Formula	Case	Theory	Remark	C_Q(¹¹⁵In) [MHz]
amorphous-phase InGaZnO4	In atom (bonded to 4 O at 2.03 to 2.11 Å), undefected host, quenched structure no. 4	r²SCAN with semicore states	such values missed their lab check, which had only other elements; a learned potential made the glass	241